HSE06 run on tetragonal ScHfGa6 (space group P4/mmm), neutral Sc vacancy (VSc), 32-atom cell finished: N(E) within ~0.4 eV of EF = 0.296 states/eV per atom
r2SCAN+SOC run on Au8Cu7Mo (space group Cmmm), far pair finished: N(E) within ~0.4 eV of EF = 0.415 states/eV per atom
LDA run on Ag7PdAl (space group Imm2) finished: N(E) within ~0.4 eV of EF = 0.287 states/eV per atom
GGA-PBEsol run on Ba3Nb4O12 (space group Im-3m), neutral Ba vacancy, 38-atom cell (remark: doubtful: the k-mesh, or the interpolation on it, may be too coarse) finished: N(E) within ~0.4 eV of EF = 0.149 states/eV per atom
r2SCAN-L run on Hf3Co (space group Cmcm), Rh substituting for Co, 25% Rh finished: N(E) within ~0.4 eV of EF = 1.157 states/eV per atom
GGA-PBEsol run on SrAg4 (space group I4/mmm), neutral Ag vacancy (5-fold site), 25-atom cell finished: N(E) within ~0.4 eV of EF = 0.362 states/eV per atom
GGA-PBEsol run on rhombohedral TiGaF6 (space group R-3), Sn at the Ti position (SnTi), 1 in 4 finished: N(E) within ~0.4 eV of EF = 0.362 states/eV per atom, spin polarization near EF = 82.77 %, total spin moment ms of the cell = 2 μ_B, maximum atom-resolved spin moment = 0.514 μ_B
GGA-PBEsol run on monoclinic In7AlPSb7 (space group Pm), Hg at the In position (HgIn) (site 6 of 7), 7.14% Hg finished: N(E) within ~0.4 eV of EF = 0.406 states/eV per atom